r2SCAN meta-GGA run on GaZnIrNi [No. 216] finished: density of states at the Fermi level = 0.45 per eV per atom
r2SCAN+rVV10 run on B2 PuTe finished: shortest Pu–Te distance = 3.30 Å
r2SCAN meta-GGA run on InMn2Ti3 [No. 123] finished: titanium 3d occupation number per atom = 2.9, Ti 3d-band center vs. EF (occupied states) = -1.86 eV, manganese 3d occupation number per atom = 6.0, Mn 3d-band center vs. EF (occupied states) = -1.51 eV, indium 5s occupation number per atom = 1.1, In 5s-band center vs. EF (occupied states) = -6.48 eV
r2SCAN meta-GGA run on ordered LaSn2.5Ge0.5 [No. 107] finished: rigidity modulus = 26.1 GPa, Young's modulus = 67.1 GPa, Poisson ratio (ν) = 0.28, D_calc = 7.23 g/cm3, bulk modulus B = 51.5 GPa, universal anisotropic index = 0.45
r2SCAN meta-GGA run on MnCoZn [P3m1] finished: ωp = 5.97 eV, rms band velocity at the Fermi level = 5.07 ×10⁵ m/s, ρ0 × λ = 10.1 ×10⁻¹⁶ Ω m², minimum unscreened plasma frequency = 5.04 eV, maximum plasma energy ħω_p = 6.38 eV, best-axis ρλ = 9.04 ×10⁻¹⁶ Ω m²
r2SCAN meta-GGA run on VMnCoGa [P-43m] finished: Vzz at the V nucleus = -0.45 ×10²¹ V/m², asymmetry parameter η of the V EFG tensor = 0.00, modulus of the vanadium nuclear quadrupole coupling e²Qq/h = 0.570 MHz, frequency of the uppermost V NQR line = 0.122 MHz, Vzz at the Ga nucleus = -0.35 ×10²¹ V/m², asymmetry parameter η of the Ga EFG tensor = 0.00
r2SCAN+U run on PbFeO4B [No. 62] finished: elastic constant C44 = 70.5 GPa, elastic constant C55 = 61.7 GPa, elastic constant C66 = 48.3 GPa
r2SCAN meta-GGA run on VPbNaO5 [No. 15] finished: oxygen 2p occupation number per atom = 4.9, centroid of the occupied O 2p PDOS (E_VBM = 0) = -1.79 eV
r2SCAN meta-GGA run on Ta2ZrN [No. 129] finished: ⟨V_Bader⟩(Zr) = 12.7 Å³, ⟨V_Bader⟩(Ta) = 18.3 Å³, ⟨V_Bader⟩(N) = 12.3 Å³
r2SCAN meta-GGA run on CsRbHfF6 [P-31c] finished: in-plane (ab) electron effective mass = 0.61 m_0, effective electron mass in the c direction = 0.54 m_0
r2SCAN+rVV10 run on Sn5BaTe7 [No. 63] finished: D(EF) with spin-orbit interaction = 0.46 per eV per atom
r2SCAN meta-GGA run on Mg6Zn5Sn [Immm] finished: average partial charge on magnesium by Bader partitioning = 1.50 e, average partial charge on zinc by Bader partitioning = -1.45 e, average partial charge on tin by Bader partitioning = -1.74 e